Computed values

Within r2SCAN+rVV10, Ca4Bi2Te (I-42d) is found to have a basal-plane hole effective mass of 0.36 m₀ and a mh* along c of 0.57 m₀.

BaZn5 (Cmcm) was studied in r2SCAN, where its average Bader charge of Ba equals 1.16 e and its average Bader charge of Zn equals -0.23 e.